Mg2ZrTiN4 (space group P2/m); r2SCAN+rVV10; net moment 0.00 μB/atom
Be6Cl4F12Si (space group I-43m); DFT-r2SCAN; net moment 0.00 μB/atom